Computed values

Crystal; Symmetry; Theory; Formation enthalpy [eV per atom]
MnHfO3; R3c, No. 161; r2SCAN; -3.0
CeU4N5; R-3m, No. 166; r2SCAN; -1.6
Li2AgSn2; I41/amd; r2SCAN; -0.3
Li4PdSe2S; C2/m; optB86b-vdW; -1.0
Cs2RhCl4F2; I4/mmm, No. 139; r²SCAN+rVV10; -1.9
K3BeF5; Fm-3m, No. 225; r²SCAN+rVV10; -3.2
Fe3Co2; R-3m, No. 166; r2SCAN; -0.2
FeGe2S5; C2221; r2SCAN; -0.4
Li2CuGe; F-43m, No. 216; r2SCAN; -0.3
La3SbO3; C2/m, No. 12; r²SCANh; -3.1
Li5MgPbBi; R3m; HSE06; -0.5
NaCrTe2; P-3m1, No. 164; r2SCAN; -0.8